DFT results

| compound | space group | system | experimental value | theory | result |
|---|---|---|---|---|---|
| ordered V<sub>3</sub>Sn<sub>0.5</sub>Ge<sub>0.5</sub> | Pm-3 | -3% equibiaxial strain in (001) | - | GGA-PBE | ρ<sub>calc</sub> 7.401 g/cc; mean NN distance 2.392 angstrom; shortest V–neighbor distance in the first coordination shell 2.174 angstrom; distance from V to its farthest first-shell neighbor 3.045 angstrom; out-of-plane strain ε<sub>⊥</sub> for the (001) orientation 2.798 % |
| LaOCl (lanthanum oxychloride) | P4/nmm | - | density 5.41 g/cm³, a = 4.11, c = 6.87 Å (PbFCl type) | GGA-PBEsol | ρ<sub>calc</sub> 5.578 g/cc; mean NN distance 2.612 angstrom; lattice parameter a 4.071 angstrom; unit-cell edge length c 6.839 angstrom; mean bond length between the La site and its 4 nearest neighbours 2.366 angstrom |
| PtSnZr<sub>2</sub>S<sub>8</sub> | C2/c | - | - | GGA-PBE | ρ<sub>calc</sub> 4.485 g/cc; mean NN distance 2.481 angstrom; lattice parameter a 12.96 angstrom; b lattice parameter 7.155 angstrom; unit-cell edge length c 12.67 angstrom; angle between the a and c axes of the conventional cell 108.4 ° |
| NbC (niobium monocarbide) | P6<sub>3</sub>/mmc | - | NbC (fcc, Fm-3m): density 7.8 g/cm³ (pyrolytic deposit) | GGA-PBEsol | ρ<sub>calc</sub> 6.750 g/cc; mean NN distance 2.123 angstrom; lattice parameter a 3.678 angstrom; unit-cell edge length c 4.407 angstrom; mean bond length between the Nb site and its 5 nearest neighbours 2.155 angstrom |